1. Sr-doped polar orthorhombic Hf₀.₅Zr₀.₅O₂ (Pca2₁) with Sr on 3.12% of cation sites and charge-compensating vacancies on 1.56% of O sites, in-plane lattice fixed to the polar phase's (111) plane at +3% biaxial strain, most stable orientation of this phase, one Zr₁₆Hf₁₅SrO₆₃ special quasirandom structure: r2SCAN+rVV10 Q_Bader(Sr), mean 1.60 e, Q_Bader(Hf), mean 2.73 e, Q_Bader(Zr), mean 2.69 e, Q_Bader(O), mean -1.36 e
2. amorphous phase of In-Ga-Zn-O with 3:1:2 cation stoichiometry, O atom (bonded to 4 In; 3.10 Å from the defect) at an O vacancy with one H 3.3 Å away (charge -1; as H on metal; the missing O was bonded to 3 In and 1 Zn; the metals nearest to the vacant site are In at 1.7 Å, In at 2.1 Å, In at 2.5 Å, In at 2.7 Å and Zn at 3.7 Å): r2SCAN meta-GGA (remark: such values missed their lab check; a learned potential made the glass; it may ionize in a larger cell; metals trap two of the electrons, and in HSE06 such forms are almost never as stable as charge +1) ¹⁷O quadrupole coupling constant (C_Q) -1.52 MHz, electric field gradient asymmetry parameter 0.32